First-principles data

Formula & System & Functional & Remark & Result \\
\hline
amorphous phase of In-Ga-Zn-O with 2:1:3 cation stoichiometry & O atom (bonded to 1 Ga and 3 Zn; 2.92 Å from the defect) at interstitial H (charge +1; as a hydroxyl; nearest metals Ga at 2.5 Å, In at 2.5 Å, Ga at 2.8 Å, Zn at 2.9 Å and In at 2.9 Å) & HSE06 on r2SCAN geometries & such values missed their lab check; a learned potential made the glass & quadrupole coupling C_Q of ¹⁷O -2.95 MHz \\
amorphous In-Zn oxide (In:Zn = 1:1) & O atom (bonded to 1 In and 2 Zn; 2.53 Å from the defect) at an O vacancy with one H 2.0 Å away (charge -1; as H on metal; the missing O was bonded to 1 In and 3 Zn; the metals nearest to the vacant site are In at 1.6 Å, Zn at 1.9 Å, Zn at 2.1 Å, Zn at 2.6 Å and Zn at 3.3 Å) & HSE06 on r2SCAN geometries & such values missed their lab check; a learned potential made the glass; it may ionize in a larger cell; metals trap two of the electrons, and in HSE06 such forms are almost never as stable as charge +1; the sign means little, as η is near 1 & quadrupole coupling C_Q of ¹⁷O 4.80 MHz \\
amorphous In-Ga-Zn oxide (In:Ga:Zn = 2:1:1) & O atom (bonded to 1 In, 1 Ga and 2 Zn; 2.26 Å from the defect) at interstitial H (charge -1; as a hydroxyl; nearest metals Zn at 2.4 Å, Zn at 2.4 Å, Ga at 2.8 Å, In at 2.9 Å and Ga at 3.0 Å) & r2SCAN & such values missed their lab check; a learned potential made the glass; it may ionize in a larger cell; metals trap two of the electrons, and in HSE06 such forms are almost never as stable as charge +1 & quadrupole coupling C_Q of ¹⁷O 4.03 MHz; field-gradient asymmetry η 0.56 \\
amorphous phase of In-Ga-Zn-O with 1:2:1 cation stoichiometry & O atom (bonded to 1 Ga and 3 Zn at 1.92 to 2.01 Å), defect-free quenched configuration #5 & r2SCAN & such values missed their lab check; a learned potential made the glass & quadrupole coupling C_Q of ¹⁷O 2.32 MHz; field-gradient asymmetry η 0.67 \\
amorphous Ga-Zn oxide (Ga:Zn = 5:1) & O atom (bonded to 2 Ga and 1 Zn; 3.57 Å from the defect) at interstitial H (charge -1; as a hydroxyl; nearest metals Ga at 2.3 Å, Zn at 2.4 Å, Ga at 2.6 Å, Ga at 3.1 Å and Zn at 3.2 Å) & r2SCAN & such values missed their lab check; a learned potential made the glass; metals trap two of the electrons; the sign means little, as η is near 1 & quadrupole coupling C_Q of ¹⁷O 4.75 MHz; field-gradient asymmetry η 0.94 \\
amorphous InGaZnO4 of low density (5.53 g/cm³) & O atom (neighbours Ga at 1.82 Å (which has 4 O), In at 2.13 Å (3 O), In at 2.20 Å (6 O); 2.95 Å from the defect) at an O vacancy with one H 2.7 Å away (charge -1; as H on metal; the missing O was bonded to 2 In and 1 Zn; the metals nearest to the vacant site are Zn at 1.7 Å, In at 1.7 Å, In at 2.3 Å, Zn at 3.2 Å and In at 3.3 Å) & LAK on r2SCAN geometries & such values missed their lab check; a learned potential made the glass; metals trap two of the electrons, and in HSE06 such forms are almost never as stable as charge +1 & quadrupole coupling C_Q of ¹⁷O 5.25 MHz; field-gradient asymmetry η 0.35 \\
amorphous In-Zn oxide (In:Zn = 1:2) & O atom (bonded to 1 In and 3 Zn at 2.02 to 2.14 Å), defect-free, quenched sample 3 & HSE06 on r2SCAN geometries & such values missed their lab check; a learned potential made the glass; the sign means little, as η is near 1 & quadrupole coupling C_Q of ¹⁷O -3.37 MHz \\
amorphous InGaO_x (In/Ga = 1/5) & O atom (bonded to 1 In and 2 Ga; 2.96 Å from the defect) at an O vacancy with two H 3.9 and 4.1 Å away (charge 0; as two H on metals; the missing O was bonded to 3 Ga; the metals nearest to the vacant site are Ga at 2.1 Å, Ga at 2.1 Å, Ga at 2.8 Å, Ga at 2.9 Å and Ga at 2.9 Å) & r2SCAN & such values missed their lab check; a learned potential made the glass; includes a lasting rearrangement of the glass & quadrupole coupling C_Q of ¹⁷O 4.17 MHz; field-gradient asymmetry η 0.80 \\
amorphous InZnO_x (In/Zn = 1/5) & O atom (bonded to 4 Zn at 1.88 to 1.99 Å), defect-free quenched configuration #5 & r2SCAN & such values missed their lab check; a learned potential made the glass & quadrupole coupling C_Q of ¹⁷O -1.61 MHz; field-gradient asymmetry η 0.59 \\
amorphous In-Zn oxide (In:Zn = 1:3) & O atom (bonded to 1 In and 3 Zn; 2.66 Å from the defect) at an O vacancy with one H 3.9 Å away (charge -1; as H on metal; the missing O was bonded to 1 In and 3 Zn; the metals nearest to the vacant site are Zn at 1.5 Å, Zn at 1.7 Å, Zn at 1.8 Å, Zn at 2.6 Å and Zn at 2.9 Å) & r2SCAN & such values missed their lab check; a learned potential made the glass; metals trap two of the electrons, and in HSE06 such forms are almost never as stable as charge +1 & quadrupole coupling C_Q of ¹⁷O -2.51 MHz; field-gradient asymmetry η 0.80 \\
amorphous GaZnO_x (Ga/Zn = 1/1) & O atom (bonded to 2 Ga and 1 Zn; 2.80 Å from the defect) at an O vacancy (charge +2; the missing O was bonded to 3 Ga; nearest metals Ga at 1.8 Å, Ga at 2.2 Å, Ga at 2.5 Å, Zn at 2.9 Å and Zn at 3.8 Å) & HSE06 on r2SCAN geometries & such values missed their lab check; a learned potential made the glass; includes a lasting rearrangement of the glass & quadrupole coupling C_Q of ¹⁷O 4.38 MHz \\
amorphous In-Ga oxide (In:Ga = 3:1) & O atom (bonded to 3 In and 1 Ga; 3.86 Å from the defect) at an O vacancy (charge +2; the missing O was bonded to 2 In and 1 Ga; nearest metals Ga at 2.1 Å, In at 2.5 Å, In at 2.7 Å, In at 3.1 Å and In at 3.2 Å) & r2SCAN & such values missed their lab check; a learned potential made the glass; the sign means little, as η is near 1 & quadrupole coupling C_Q of ¹⁷O 2.58 MHz; field-gradient asymmetry η 0.93 \\